DFT results

MACE-MPA-0+D3(BJ) (machine-learned potential) predicts that LuScGe2O7 (space group C2) has a compression modulus of 143 GPa.